DFT results

Zr at the Σ3 (112)[1-10] symmetric tilt grain boundary in bcc W, one solute atom per 0.74 nm² | DFT-r2SCAN (remark: not checked against measurements) | FS segregation energy with the solute in its most stable site on either fracture surface, substitutional site in bulk W as zero (negative = bound): -1.55 eV